[r²SCAN+rVV10//rev-vdW-DF2] β-MoB2 (remark: not checked against measurements): heat of formation at 298 K from harmonic phonons = -0.467 eV/atom
[optB88-vdW//rev-vdW-DF2] vanadium oxide (V6O13) (space group No. 12) (remark: not checked against measurements; its phonons are doubtful; open d shells are described poorly without a U): ΔfH at T = 298 K, harmonic, referenced to V(s) + O2(g) at p(O2) = 1 bar = -2.570 eV/atom
[optB88-vdW//rev-vdW-DF2] CoP (space group Pnma) (remark: not checked against measurements): harmonic formation enthalpy at 298 K relative to solid Co and black P = -0.545 eV/atom
[optB88-vdW//rev-vdW-DF2] rutile-type RuO2 (remark: not checked against measurements; open d shells are described poorly without a U): ΔfH at T = 298 K, harmonic, referenced to Ru(s) + O2(g) at p(O2) = 1 bar = -1.250 eV/atom
[optB88-vdW//rev-vdW-DF2] tantalum boride (Ta5B6) (space group No. 65) (remark: not checked against measurements): heat of formation at 298 K from harmonic phonons = -0.746 eV/atom
[optB88-vdW//rev-vdW-DF2] hafnium iodide (HfI3) (space group No. 193) (remark: not checked against measurements; has imaginary modes): ΔfH at T = 298 K, harmonic, referenced to Hf(s) + I2(g) at p(I2) = 1 bar = -1.219 eV/atom
[RPBE//rev-vdW-DF2] zirconium boride (ZrB12) (space group No. 225) (remark: not checked against measurements): heat of formation at 298 K from harmonic phonons = -0.217 eV/atom
[optB88-vdW//rev-vdW-DF2] CsCl-type RuSi (space group Pm-3m): heat of formation at 298 K from harmonic phonons = -0.479 eV/atom
[rev-vdW-DF2] rhodium boride (Rh5B4) (space group No. 194) (remark: not checked against measurements; has imaginary modes): heat of formation at 298 K from harmonic phonons = -0.370 eV/atom
[optB88-vdW//rev-vdW-DF2] iridium fluoride (IrF3) (space group No. 167) (remark: not checked against measurements): ΔfH at T = 298 K, harmonic, referenced to Ir(s) + F2(g) at p(F2) = 1 bar = -1.434 eV/atom
[RPBE//rev-vdW-DF2] Ni3B (space group Pnma) (remark: not checked against measurements): heat of formation at 298 K from harmonic phonons = -0.257 eV/atom
[r²SCAN+rVV10//rev-vdW-DF2] Ti3O (space group P-31c) (remark: not checked against measurements): ΔfH at T = 298 K, harmonic, referenced to Ti(s) + O2(g) at p(O2) = 1 bar = -1.571 eV/atom
[RPBE//rev-vdW-DF2] WOCl3 (space group P42/mnm) (remark: not checked against measurements; has imaginary modes): harmonic-phonon ΔHf at 298 K relative to W(s), O2(g) at 1 bar and Cl2(g) at 1 bar = -1.134 eV/atom
[RPBE//rev-vdW-DF2] o-SiP (remark: not checked against measurements): harmonic formation enthalpy at 298 K relative to solid Si and black P = -0.179 eV/atom
[RPBE//rev-vdW-DF2] L12 Ni3Si: heat of formation at 298 K from harmonic phonons = -0.431 eV/atom
[optB88-vdW//rev-vdW-DF2] MnP-type WP (remark: not checked against measurements): harmonic formation enthalpy at 298 K relative to solid W and black P = -0.341 eV/atom